Computed values

Task: estimate the HSE06+D3(BJ) result for P2 S3 [P2<sub>1</sub>/c].
Answer: calculated band gap 3.20 eV

Q: What does r2SCAN give for PdCu5P [P4/mmm]?
A: The calculated band gap is 0.00 eV.

Q: What does r2SCAN give for Ge1 La1 Mn2 Si1 [I4mm] (spins alternating (100) planes)?
A: The calculated band gap is 0.00 eV.

Task: estimate the LDA result for HfZr2S5Te [P1] (+2% biaxial strain in the (001) plane, other dimensions held).
Answer: calculated band gap 0.80 eV

Task: estimate the HSE06 result for Mo2Zr2S5Te3 [P3m1].
Answer: calculated band gap 0.00 eV

Q: What does vdW-DF-C09 give for Ba1 Ge1 Ir1 O6 [P312] (+2% biaxial strain in the (0001) plane)?
A: The calculated band gap is 0.00 eV.

Task: estimate the optB86b-vdW result for Ca3ZnO [Pm-3m].
Answer: calculated band gap 0.00 eV

Task: estimate the PBEsol+DMFT result for Fe5 Si1 [P-3m1] (+1% biaxial strain in the (0001) plane, other dimensions held).
Answer: calculated band gap 0.00 eV

Task: estimate the r2SCAN result for Co1 Fe2 Sn1 [F-43m].
Answer: calculated band gap 0.00 eV

Task: estimate the DD-RSH-CAM result for Hf1 O6 Pb2 Ti1 [I4/mmm].
Answer: calculated band gap 3.91 eV

Q: What does HSE06 give for Ni4 Rh1 Ta1 [F-43m] (-1% biaxial strain in the (111) plane)?
A: The calculated band gap is 0.00 eV.

Q: What does MS2 give for Mg2 Mn2 S3 Se1 [Cm] (+1% uniaxial strain along [001])?
A: The calculated band gap is 1.96 eV.

Q: What does PBEsol give for As4 Cd1 Mg1 Si2 [I-4]?
A: The calculated band gap is 1.10 eV.

Task: estimate the PBEsol result for Cu2 Ge3 Si1 Sr2 [Amm2].
Answer: calculated band gap 0.00 eV

Task: estimate the HSE06 result for Al3 Au7 [C2/m].
Answer: calculated band gap 0.00 eV

Task: estimate the TPSSh result for As2 In3 Li1 S2 [P-4m2].
Answer: calculated band gap 1.13 eV